* Hf₂ZrWC₄ (No. 12), biaxial ε∥ = -0.5%, (100) plane: PBEsol DOS near EF (about ±0.2 eV) 0.291 states/eV per atom, strain energy per atom 1.117 meV atom⁻¹, mean biaxial stress (tension positive) -2.899 GPa
* Sr₃SnO (No. 221), at the lattice parameters of Ca₃SnO: PBEsol DOS near EF (about ±0.2 eV) 0.043 states/eV per atom
* magnesium silicon phosphide (No. 166): PBE DOS near EF (about ±0.2 eV) 0.380 states/eV per atom, avg. Fermi velocity vF 5.748 10⁵ m/s
* L12 lanthanum tristannide (No. 221): r2SCAN (remark: doubtful) DOS near EF (about ±0.2 eV) 0.558 states/eV per atom, avg. Fermi velocity vF 6.595 10⁵ m/s